{"formula": "ordered Cd0.5Zn0.5S", "sg": "P3m1", "case": "(0001) plane strained biaxially by +1%", "xc": "DFT (PBEsol)", "unit-cell parameter a [Å]": 3.977, "unit cell dimension c [Å]": 19.46, "ρ_calc [g/cc]": 4.522, "avg. NN distance r_NN [Å]": 2.391, "shortest S–X distance (X in the first shell) [Å]": 2.319, "distance from sulfur to the furthest atom in its first coordination sphere [Å]": 2.519}
{"formula": "Al1 Ga5 In2 P6 Sb2", "sg": "Pm", "xc": "DFT (r2SCAN)", "unit-cell parameter a [Å]": 7.029, "lattice constant b [Å]": 4.059, "unit cell dimension c [Å]": 13.52, "ρ_calc [g/cc]": 4.521, "avg. NN distance r_NN [Å]": 2.425, "conventional-cell β [deg]": 100.0}
{"formula": "Cd-Zn-Ga compound Cd2Zn3Ga3", "sg": "R32", "case": "(0001) plane strained biaxially by +1%", "xc": "DFT (r2SCAN)", "unit-cell parameter a [Å]": 7.300, "unit cell dimension c [Å]": 9.292, "ρ_calc [g/cc]": 7.320, "avg. NN distance r_NN [Å]": 2.688, "shortest Ga–X distance (X in the first shell) [Å]": 2.617, "distance from gallium to the furthest atom in its first coordination sphere [Å]": 3.291}
{"formula": "FeSbO4", "sg": "I41md", "case": "+2.4% biaxial strain in the (001) plane", "observed": "unstrained FeSbO4 (rutile, P42/mnm): density = 6 g/cm³ (powder)", "xc": "hybrid DFT (HSE06)", "unit-cell parameter a [Å]": 6.700, "unit cell dimension c [Å]": 6.070, "ρ_calc [g/cc]": 5.888, "avg. NN distance r_NN [Å]": 1.970, "shortest Fe–X distance (X in the first shell) [Å]": 1.977, "distance from iron to the furthest atom in its first coordination sphere [Å]": 2.067}
{"formula": "Cd2Zn6S5Te3", "sg": "P3m1", "xc": "DFT (r2SCAN)", "unit-cell parameter a [Å]": 4.075, "unit cell dimension c [Å]": 26.98, "ρ_calc [g/cc]": 4.965, "avg. NN distance r_NN [Å]": 2.447}
{"formula": "Br4 Cl1 Cs2 In1", "sg": "I4mm", "xc": "DFT (r2SCAN)", "unit-cell parameter a [Å]": 7.968, "unit cell dimension c [Å]": 10.26, "ρ_calc [g/cc]": 3.752, "avg. NN distance r_NN [Å]": 2.867}
{"formula": "α-MoB2", "observed": "a = 3, c = 3.1 Å (hexagonal), density = 7.8 g/cm³ (hexagonal)", "xc": "DFT (r2SCAN)", "unit-cell parameter a [Å]": 3.020, "unit cell dimension c [Å]": 3.325, "ρ_calc [g/cc]": 7.431, "avg. NN distance r_NN [Å]": 1.966}
{"formula": "Cu3AgPb2Te6 (copper silver lead telluride)", "sg": "P1", "case": "under uniaxial strain of +1.5% in the [001] direction", "xc": "DFT (r2SCAN)", "unit-cell parameter a [Å]": 7.601, "lattice constant b [Å]": 7.642, "unit cell dimension c [Å]": 7.838, "ρ_calc [g/cc]": 6.585, "avg. NN distance r_NN [Å]": 2.645, "shortest Te–X distance (X in the first shell) [Å]": 2.548}
{"formula": "CdHfN2 (cadmium hafnium nitride)", "sg": "I41/amd", "xc": "DFT (r2SCAN)", "unit-cell parameter a [Å]": 4.520, "unit cell dimension c [Å]": 9.936, "ρ_calc [g/cc]": 10.43, "avg. NN distance r_NN [Å]": 2.209}
{"formula": "Ga7 P4 Sb3", "sg": "R3m", "case": "(11-20) plane strained biaxially by -0.75%", "xc": "DFT (r2SCAN)", "unit-cell parameter a [Å]": 4.045, "unit cell dimension c [Å]": 69.33, "ρ_calc [g/cc]": 4.925, "avg. NN distance r_NN [Å]": 2.419, "shortest Sb–X distance (X in the first shell) [Å]": 2.548, "distance from antimony to the furthest atom in its first coordination sphere [Å]": 2.639}
{"formula": "Sr4Pt3P", "sg": "Pmm2", "xc": "DFT (r2SCAN)", "unit-cell parameter a [Å]": 4.410, "lattice constant b [Å]": 4.423, "unit cell dimension c [Å]": 11.00, "ρ_calc [g/cc]": 7.481, "avg. NN distance r_NN [Å]": 2.843}
{"formula": "V3Mn4Si", "sg": "R-3m", "xc": "DFT (r2SCAN)", "remark": "doubtful", "unit-cell parameter a [Å]": 4.019, "unit cell dimension c [Å]": 19.89, "ρ_calc [g/cc]": 7.173, "avg. NN distance r_NN [Å]": 2.446}